r²SCAN+SOC run on monoclinic Cu2CdSnTe3Se [#8] (remark: The undoped crystal's own electrons and holes change the coefficient by 10 μV/K or more up to 10¹⁹ per cm³ at 300 K, up to 10²⁰ at 600 K and up to 10²⁰ at 900 K, and the second set's often at heavier doping and lower temperature too. Those values, of which some even have their sign reversed, hang on the gap, and on giving electrons and holes the same relaxation time. r2SCAN usually makes a gap too narrow. HSE06 gives these bands a gap of 0.51 eV) finished: Seebeck coefficient S of the undoped material at room temperature along the principal axis of lowest conductivity = -102 μV/K, Seebeck coefficient S of the undoped material at 600 K along the principal axis of lowest conductivity = -85 μV/K, Seebeck coefficient S of the undoped material at 900 K along the principal axis of lowest conductivity = -74 μV/K
r²SCAN+SOC run on monoclinic AsP3 [#8] (remark: The undoped crystal's own electrons and holes change the coefficient by 10 μV/K or more up to 10¹⁹ per cm³ at 300 K, up to 10²⁰ at 600 K and up to 10²⁰ at 900 K, and the second set's often at heavier doping and lower temperature too. Those values, of which some even have their sign reversed, hang on the gap, and on giving electrons and holes the same relaxation time. r2SCAN usually makes a gap too narrow. HSE06 gives these bands a gap of 0.55 eV) finished: intrinsic S(300 K) along the σ_max axis = 238 μV/K, intrinsic S(600 K) along the σ_max axis = 155 μV/K, intrinsic S(900 K) along the σ_max axis = 124 μV/K, zero-doping Seebeck coefficient at room temperature in the second most conductive principal direction = -414 μV/K, zero-doping Seebeck coefficient at 600 K in the second most conductive principal direction = -301 μV/K, zero-doping Seebeck coefficient at 900 K in the second most conductive principal direction = -264 μV/K